DFT results

harmonic transition-state theory on r2SCAN+rVV10//rev-vdW-DF2 gives the reaction IrO(MeCp)* → IrO* + (MeCp)* on Ir(211) (remark: the same calculation in rev-vdW-DF2 missed its lab check on barriers; an adsorbate's ring lies on the surface, and has nearly left its metal) a log10 of the forward rate constant in s⁻¹ at 200 °C of 11.1, a log10 of the forward rate constant in s⁻¹ at 300 °C of 11.4 and a log10 of the forward rate constant in s⁻¹ at 400 °C of 11.6.
harmonic transition-state theory on rev-vdW-DF2 gives the reaction Rh(C2H4)2(acac)* → Rh(CH3C(O)CHC(CH2)O)(C2H4)2* + H* on Rh(111) precovered with 15.9 Zn per nm² (1.57 nm² cell, acac: acetylacetonate) (remark: this method missed its lab check on clean surfaces' barriers; may be too fast, as any rise to the separated fragments isn't counted) a log10 of the forward rate constant in s⁻¹ at 200 °C of -2.1, a log10 of the forward rate constant in s⁻¹ at 300 °C of 0.3, a log10 of the forward rate constant in s⁻¹ at 400 °C of 2.1 and a log10 of the probability of reaction per surface impingement from the gas at 300 °C of -11.1.
harmonic transition-state theory on RPBE//rev-vdW-DF2 predicts that the decomposition of (CH₃)₃CNH₂* to CH₃C(CH₂)(CH₃)NH₂* + H* on the (110) surface of molybdenum precovered with ethylbenzene at 1.7 molecules per square nanometer (1.75 nm² cell, PhEt: ethylbenzene) (remark: the layer rearranges into a higher form than its reference, and a lower one may exist; the search may have missed a lower arrangement of the layer; may be too fast, as any rise to the separated fragments isn't counted) has a log10 of the forward rate constant in s⁻¹ at 200 °C of -1.0, a log10 of the forward rate constant in s⁻¹ at 300 °C of 1.3 and a log10 of the forward rate constant in s⁻¹ at 400 °C of 2.9.
harmonic transition-state theory on rev-vdW-DF2 predicts that SiI₂OCH(CH₃)₂* dissociation to SiIOCH(CH₃)₂* + I* on the Ti₅Si₃(0001) surface exposing both Si and Ti (remark: this method missed its lab check on barriers; the program warned about an electronic state; the barrier may be far too high, as the path may not begin at the reactant's lowest pose) has a log10 of the forward rate constant in s⁻¹ at 200 °C of 6.4, a log10 of the forward rate constant in s⁻¹ at 300 °C of 7.4, a log10 of the forward rate constant in s⁻¹ at 400 °C of 8.2 and a common logarithm of the rate constant of the back reaction in s⁻¹ per site, at 300 °C and unit coverages of -4.7.
harmonic transition-state theory on rev-vdW-DF2 predicts that the reaction Ti(N(CH3)2)3(Cp)* → Ti(CH3NCH2)(N(CH3)2)2(Cp)* + H* on Si-terminated C54-TiSi2(111) precovered with 4.4 I per nm² (in-plane cell area 1.82 nm²) (remark: this method missed its lab check on clean surfaces' barriers; may be too fast, as any rise to the separated fragments isn't counted) has a log10 of the forward rate constant in s⁻¹ at 200 °C of 5.0, a log10 of the forward rate constant in s⁻¹ at 300 °C of 6.1, a log10 of the forward rate constant in s⁻¹ at 400 °C of 6.8 and a log₁₀ of the reaction probability per gas-surface collision at 300 °C, without blocking by the layer of -7.5.
harmonic transition-state theory on RPBE//rev-vdW-DF2 gives the reaction Hf(N(CH3)2)4(NH3)* → Hf(N(CH3)2)4(NH2)* + H* on Hf/N-terminated HfN(100) (remark: further bonds break past the saddle) a log10 of the forward rate constant in s⁻¹ at 200 °C of -2.5, a log10 of the forward rate constant in s⁻¹ at 300 °C of 0.2, a log10 of the forward rate constant in s⁻¹ at 400 °C of 2.1 and a common logarithm of the rate constant of the back reaction in s⁻¹ per site, at 300 °C and unit coverages of -18.1.
harmonic transition-state theory on rev-vdW-DF2 gives SiCl₄* → SiCl₃* + Cl* on Ni/Si-terminated NiSi(111) with 2.6 preadsorbed PF₃ per nm² (in-plane cell area 1.16 nm²) (remark: this method missed its lab check on clean surfaces' barriers; may be too fast, as any rise to the separated fragments isn't counted) a log10 of the forward rate constant in s⁻¹ at 200 °C of 4.3, a log10 of the forward rate constant in s⁻¹ at 300 °C of 5.6, a log10 of the forward rate constant in s⁻¹ at 400 °C of 6.5 and a log₁₀ of the reaction probability per gas-surface collision at 300 °C, without blocking by the layer of -7.1.
harmonic transition-state theory on rev-vdW-DF2 gives the reaction Ru(acac)3* → Ru(acac)2* + acac* on Ru(101̄5) precovered with 5.9 CO per nm² (1.69 nm² cell, acac: acetylacetonate) (remark: this method missed its lab check on clean surfaces' barriers; may be too fast, as any rise to the separated fragments isn't counted) a log10 of the forward rate constant in s⁻¹ at 200 °C of 10.2, a log10 of the forward rate constant in s⁻¹ at 300 °C of 10.8 and a log10 of the forward rate constant in s⁻¹ at 400 °C of 11.2.
harmonic transition-state theory on rev-vdW-DF2 gives the reaction Cu(acac)2* → Cu(acac)* + acac* on Al-terminated θ-CuAl2(001) precovered with 1.1 acac per nm² (1.83 nm² cell, acac: acetylacetonate) (remark: this method missed its lab check on clean surfaces' barriers; it may split as it lands; the saddle has no imaginary mode on a rigid slab; may be too fast, as any rise to the separated fragments isn't counted) a log10 of the forward rate constant in s⁻¹ at 200 °C of 11.7, a log10 of the forward rate constant in s⁻¹ at 300 °C of 11.8 and a log10 of the forward rate constant in s⁻¹ at 400 °C of 11.9.
harmonic transition-state theory on RPBE//rev-vdW-DF2 gives the reaction Co(EtCp)2* + H* → Co(EtCp)* + EtCpH* on Co/Si-terminated CoSi2(110) (EtCpH: 1-ethylcyclopentadiene) (remark: DFT didn't follow the whole path) a log10 of the forward rate coefficient in s⁻¹ per surface site at 200 °C, for unit coverages of the reactants of -8.1, a log10 of the forward rate coefficient in s⁻¹ per surface site at 300 °C, for unit coverages of the reactants of -4.4, a log10 of the forward rate coefficient in s⁻¹ per surface site at 400 °C, for unit coverages of the reactants of -1.9 and a common logarithm of the rate constant of the back reaction in s⁻¹ per site, at 300 °C and unit coverages of -9.6.
harmonic transition-state theory on r2SCAN+rVV10//rev-vdW-DF2 gives the reaction Ni(tmeda)Cl2* → Ni(tmeda)Cl* + Cl* on Al/Ni-terminated NiAl(110) precovered with 5.5 C2H5 per nm² (1.64 nm² cell, tmeda: tetramethylethylenediamine) (remark: the same calculation in rev-vdW-DF2 missed its lab check on clean surfaces' barriers; the layer has a lower arrangement that the search missed; the saddle has no imaginary mode on a rigid slab; the layer rearranges into a higher form than its reference, and a lower one may exist; the search may have missed a lower arrangement of the layer; may be too fast, as any rise to the separated fragments isn't counted; may be bound too weakly, as this method favours another spin) a log10 of the forward rate constant in s⁻¹ at 200 °C of 7.2, a log10 of the forward rate constant in s⁻¹ at 300 °C of 8.2 and a log10 of the forward rate constant in s⁻¹ at 400 °C of 8.9.
harmonic transition-state theory on r2SCAN+rVV10//rev-vdW-DF2 gives the reaction AlH2(Cp)* → AlH(Cp)* + H* on Al-terminated Ni2Al3(10-11) (remark: the same calculation in rev-vdW-DF2 missed its lab check on barriers; an adsorbate's ring lies on the surface, and has nearly left its metal) a log10 of the forward rate constant in s⁻¹ at 200 °C of 7.3, a log10 of the forward rate constant in s⁻¹ at 300 °C of 8.8 and a log10 of the forward rate constant in s⁻¹ at 400 °C of 9.9.